Calculated properties

formula; symmetry; system; method; remark; result
Ba4CaTe5; R-3m; +3% biaxial strain in the (0001) plane; r2SCAN meta-GGA; -; "strain energy 10.88 meV atom⁻¹; mean in-plane stress (negative in compression) 1.400 GPa"
high cristobalite (SiO2); -; +4.5% uniaxial deformation along [111]; non-SCC DFTB (tight binding); -; "strain energy 21.37 meV atom⁻¹; axial stress under uniaxial loading (tensile positive) 9.541 GPa"
CI4; No. 121; uniaxially strained by +1.6% along [110], zero transverse strain; rev-vdW-DF2; -; "strain energy 0.434 meV atom⁻¹; axial stress under uniaxial loading (tensile positive) 0.276 GPa"
ordered Mg0.5Zn0.5Se; No. 187; +3% uniaxial deformation along [0001]; DFT-LDA; -; "strain energy 4.837 meV atom⁻¹; axial stress under uniaxial loading (tensile positive) 2.179 GPa"
Bi2S3; No. 56; biaxially strained by +0.8% in the (001) plane; DFT (PBEsol); -; "strain energy 0.700 meV atom⁻¹; mean in-plane stress (negative in compression) 0.539 GPa"
U4Te3O4; No. 139; +1.5% uniaxial deformation along [001]; MACE-MPA-0 (machine-learned potential); -; "strain energy 0.960 meV atom⁻¹; axial stress under uniaxial loading (tensile positive) 1.010 GPa"
wolframite-type MgWO4; P2/c; -0.5% biaxial strain in the (001) plane; DFT (PBEsol); -; "strain energy 0.564 meV atom⁻¹; mean in-plane stress (negative in compression) -1.332 GPa"
Ni9BiSb2O3; No. 164; shear strain of +3.6% between the [0001] and [1-100] directions; DFT (PBEsol); doubtful: a reported test of magnetic order or of stability may not show what is said of it; "strain energy -0.062 meV atom⁻¹; shear component of the stress tensor -0.134 GPa"
wurtzite AlN; -; shear strain of +1.5% between the [1-100] and [11-20] directions; PET-OMAD-S (machine-learned potential); -; "strain energy 0.895 meV atom⁻¹; shear component of the stress tensor 1.804 GPa"
BaMnNiP2; No. 119; shear strain of +3% between the [001] and [100] directions; PET-OMAD-S (machine-learned potential); -; "strain energy 2.069 meV atom⁻¹; shear component of the stress tensor 1.222 GPa"
In2Ti2O7; No. 12; biaxially strained by +1% in the (001) plane; DFT (PBEsol); -; "strain energy 1.552 meV atom⁻¹; mean in-plane stress (negative in compression) 1.985 GPa"
Ag2In2GaSn3; No. 21; biaxially strained by +1% in the (100) plane; PET-OMat-S (machine-learned potential); doubtful: it relaxed to a cell whose proportions differ from the given one's by over 8%; "strain energy 0.638 meV atom⁻¹; mean in-plane stress (negative in compression) 0.393 GPa"
Ni2Ge; No. 129; +2% biaxial (001) strain at constant perpendicular cell length; MACE-MPA-0 (machine-learned potential); -; "strain energy 9.516 meV atom⁻¹; mean in-plane stress (negative in compression) 5.756 GPa"
La4NiO8; No. 65; -0.5% uniaxial deformation along [001]; r2SCAN meta-GGA; -; "strain energy 0.187 meV atom⁻¹; axial stress under uniaxial loading (tensile positive) -0.714 GPa"
GaAl3P2Sb2; No. 8; biaxially strained by +3% in the (001) plane; r2SCAN meta-GGA; -; "strain energy 17.19 meV atom⁻¹; mean in-plane stress (negative in compression) 3.612 GPa"
rhombohedral LaAlO3; No. 167; shear strain of +2.4% between the [1-100] and [11-20] directions; DFT (PBEsol); -; "strain energy 1.704 meV atom⁻¹; shear component of the stress tensor 2.527 GPa"
D0a NbNi3; -; -1% uniaxial deformation along [100]; PET-OMAD-S (machine-learned potential); -; "strain energy 1.044 meV atom⁻¹; axial stress under uniaxial loading (tensile positive) -2.805 GPa"
Mn3Ge; No. 221; -1.5% uniaxial deformation along [001]; r2SCAN meta-GGA; doubtful; "strain energy 1.645 meV atom⁻¹; axial stress under uniaxial loading (tensile positive) -1.992 GPa"
α-Ti2O3; -; +1.5% uniaxial deformation along [1-100]; PET-OMat-S (machine-learned potential); -; "strain energy 1.308 meV atom⁻¹; axial stress under uniaxial loading (tensile positive) 2.597 GPa"
half-Heusler MgCuSb; -; biaxially strained by -1.5% in the (001) plane; PET-OMat-S (machine-learned potential); -; "strain energy 3.138 meV atom⁻¹; mean in-plane stress (negative in compression) -1.664 GPa"
YAlGeO5; No. 55; shear strain of +1.12% between the [100] and [001] directions; DFT (PBEsol); -; "strain energy 0.432 meV atom⁻¹; shear component of the stress tensor 1.201 GPa"
ordered GaTe0.5Se0.5; No. 186; biaxially strained by +1.6% in the (0001) plane; PET-OMat-S+D3(BJ) (machine-learned potential); -; "strain energy 3.856 meV atom⁻¹; mean in-plane stress (negative in compression) 1.399 GPa"
Ge3As2Sb; C2/m; +3% biaxial strain in the (001) plane; r2SCAN+D3(BJ); -; "strain energy 12.06 meV atom⁻¹; mean in-plane stress (negative in compression) 2.522 GPa"
LaNi2Ge; Cmcm; -0.8% biaxial strain in the (001) plane; CHGNet 0.3.0 (machine-learned potential); -; "strain energy 0.511 meV atom⁻¹; mean in-plane stress (negative in compression) -0.582 GPa"
AuPbBi; No. 156; +2% biaxial (0001) strain at constant perpendicular cell length; MS0; doubtful; strain energy 4.719 meV atom⁻¹
Mg4HgPbSe4Te2; No. 8; biaxially strained by -1.5% in the (010) plane; CHGNet 0.3.0 (machine-learned potential); -; "strain energy 0.872 meV atom⁻¹; mean in-plane stress (negative in compression) -0.287 GPa"
BaLa2O4; No. 63; +0.75% uniaxial deformation along [100]; r2SCAN meta-GGA; -; "strain energy 0.452 meV atom⁻¹; axial stress under uniaxial loading (tensile positive) 1.202 GPa"
RhSnTe; No. 14; biaxially strained by +1.5% in the (010) plane; DFT (PBEsol); -; "strain energy 5.856 meV atom⁻¹; mean in-plane stress (negative in compression) 2.863 GPa"
CoNi6Sb; P4/mmm; +1% biaxial strain in the (110) plane; PET-OMat-S (machine-learned potential); -; "strain energy 2.099 meV atom⁻¹; mean in-plane stress (negative in compression) 2.809 GPa"
Ti5Pd; No. 123; -0.8% uniaxial deformation along [001]; EAM (force field); -; "strain energy 0.245 meV atom⁻¹; axial stress under uniaxial loading (tensile positive) -0.279 GPa"
CsLaSTe; R3m; -3.6% biaxial strain in the (0001) plane, other dimensions held; r2SCAN meta-GGA; -; "strain energy 26.03 meV atom⁻¹; mean in-plane stress (negative in compression) -3.213 GPa"
Hg3BiI3; No. 6; -3% uniaxial deformation along [010]; DFT (PBEsol); -; "strain energy 1.942 meV atom⁻¹; axial stress under uniaxial loading (tensile positive) -0.516 GPa"